First-principles data

At the SOGGA level, the (100) surface of Au8ZnAl2 [P-1] (9.0 Å film) (remark: doubtful: the cells may differ in a second way, such as a distortion that only some of them made, so their differences needn't come from the stated change) shows a work function of 4.7 eV. According to r2SCAN, a substitutional Au impurity at the Si site in ThSi2-type YSi₂ (substitution level 1/20) has a lattice constant a of 4.023 Å, a lattice constant c of 14.29 Å, a mean distance from the doped site to its 3 nearest neighbours of 2.386 Å and a change in volume per atom of 0.523 %.